Li3Sr3Ni4N4 (0 0 1) [Immm] | DFT-r2SCAN | surface energy per unit area: 0.72 J m⁻²
CuAu-ordered CuGaTe2 (1 1 2) | DFT-r2SCAN | surface energy per unit area: 0.36 J m⁻²
Fe2Co3Ga (11-20) [P-3m1] | DFT-r2SCAN | surface energy per unit area: 2.44 J m⁻²
Sc2Ti3Ge4 (1 0 0) [P2_1/c] | DFT-r2SCAN | surface energy per unit area: 1.47 J m⁻²
LaLu3S6 [P21/m], (10-3) surface | DFT-r2SCAN | surface energy per unit area: 0.79 J m⁻²
TlBaAg2Te4 [I4mm], (105) surface | r2SCAN+rVV10 | surface energy per unit area: 0.45 J m⁻²
SrZnOSe (20-21) [P6_3mc] | DFT-r2SCAN | surface energy per unit area: 0.67 J m⁻²
Bi2OS2 (1 0 0) [C2/m] | r2SCAN+rVV10 | surface energy per unit area: 0.25 J m⁻²
BaZnGeSe4 (0 1 0) [Ama2] | DFT-r2SCAN | surface energy per unit area: 0.41 J m⁻²
PbY2Te4 (1 0 0) [C2/m] | r2SCAN+rVV10 | surface energy per unit area: 0.28 J m⁻²
AuSb (0001) [P6_3/mmc] | r2SCAN+rVV10 | surface energy per unit area: 0.54 J m⁻²
Nb5Cu4Si4 (1 0 0) [I4/m] | DFT-r2SCAN | surface energy per unit area: 2.32 J m⁻²
Sr2TmTaO6 [Imm2], (010) surface | DFT-r2SCAN | surface energy per unit area: 1.16 J m⁻²
MgIn2Te4 [I-4], (110) surface | DFT-r2SCAN (remark: may be polar) | surface energy per unit area: 0.41 J m⁻²
In4BiP3 (1 0 0) [Amm2] | r2SCAN+rVV10 | surface energy per unit area: 0.59 J m⁻²
NiAuGa4 (1 0 2) [P4/mmm], treated as non-magnetic | DFT-r2SCAN | surface energy per unit area: 1.12 J m⁻²
Ti5VC6 (1 0 -1) [C2/m] | DFT-r2SCAN | surface energy per unit area: 1.64 J m⁻²
Ba2TmNbO6 [Fm-3m], (210) surface | DFT-r2SCAN | surface energy per unit area: 1.30 J m⁻²
CuSn2As3 (1 1 -1) [Cc] | DFT-r2SCAN | surface energy per unit area: 0.60 J m⁻²
PtZn3 (1 1 0) [I4/mmm] | DFT-r2SCAN | surface energy per unit area: 1.36 J m⁻²
Ba3Au4Sn4 [Immm], (107) surface | DFT-r2SCAN | surface energy per unit area: 0.60 J m⁻²
CdZnSi2As4 (1 0 1) [I-4] | r2SCAN+rVV10 | surface energy per unit area: 0.86 J m⁻²
SbAs3Te6 (0 1 0) [Cm] | r2SCAN+D4 (remark: perhaps lowered by a distortion) | surface energy per unit area: 0.36 J m⁻²
Li5Ni3N3 (21-30) [P-62m], treated as non-magnetic | DFT-r2SCAN | surface energy per unit area: 0.63 J m⁻²